When TiSi15C16 (space group P3m1) is calculated with r²SCANh, the calculated band gap is 2.9 eV.
When the (01-13) surface of Sb4Te3Se6 (space group P-3m1) is calculated with r²SCAN+rVV10, the E_surf is 0.2 J/m2.
We ran HSEsol on Sn5Hg6Cu12SiTe24 (space group C2) and found that its total magnetic moment per atom is 0.0 μB per atom.
When the barium bismuth scandium oxide Ba4BiSc2O6 (space group I4/mmm) is calculated with DFT-r2SCAN, the γ (most stable face and termination) is 0.58 J/m2 and the work function of the most stable termination of the lowest-energy surface is 1.71 eV.
When InCs7As8S16 (space group P1) is calculated with r²SCAN+rVV10, the bulk modulus K is 17 GPa.
When the zirconium lead oxide Zr5Pb3O (space group P63/mcm) is calculated with DFT-PBEsol, the calculated band gap is 0.0 eV.
When the magnesium gallium oxide Mg3Ga4O9 (space group C2/m) is calculated with a calculation of effective masses (r²SCAN on HSE06's structure, without spin-orbit coupling), the absolute CBM offset between spin channels is 0.00 eV, the energy separation to the next conduction band at the CBM is 0.76 eV, the minimum splitting between the top two valence bands near the VBM is 0.13 eV, the minimum eigenvalue of the hole effective-mass tensor is 2.12 m0, the magnitude of the exchange splitting of the valence band edge is 0.00 eV and the VB1–VB2 splitting at the VBM is 0.23 eV.
We ran DFT-HSE06 on wurtzite magnesium telluride (space group P63mc) and found that its calculated band gap is 3.3 eV. Experiment gives MgTe (P63mc) a band gap of 3.49 eV (β, wurtzite, direct).
When Bi3In3O2F14 (space group Pc) is calculated with r²SCAN+rVV10, the theoretical density is 7.26 g cm⁻³, the energy relative to competing phases is 59 meV per atom and the cohesion energy is 4.09 eV atom⁻¹.
We ran r²SCAN+rVV10 on the sodium thorium germanide Na2Th3Ge3 (space group P63/mcm) and found that its formation energy per atom is -0.5 eV atom⁻¹.
When the (1-10) surface of Al7GaLa7PbO24 (space group P1) is calculated with DFT-r2SCAN, the E_surf is 1.4 J/m2.
We ran DFT-r2SCAN on Dion–Jacobson Nb3Ba2CsO10 and found that its total magnetic moment per atom is 0.0 μB per atom.
When B6O3N4 (space group P-62m) is calculated with DD-RSH-CAM, the calculated bandgap difference (lowest direct − fundamental, DD-RSH-CAM) is 0.03 eV.
We ran r²SCAN+rVV10 on La4Sb2O (space group I4/mmm) and found that its shear modulus G is 32 GPa and its modulus of elasticity is 84 GPa.
We ran DFT-r2SCAN on Hf2N (space group P-3m1) and found that its theoretical density is 13.25 g cm⁻³, its energy relative to competing phases is -2 meV per atom, its cohesion energy is 7.20 eV atom⁻¹ and its D(EF) is 0.71 per eV per atom.
We ran r²SCAN+rVV10 on the potassium magnesium bromide K4MgBr6 (space group R-3c) and found that its shear modulus G is 11 GPa and its modulus of elasticity is 27 GPa.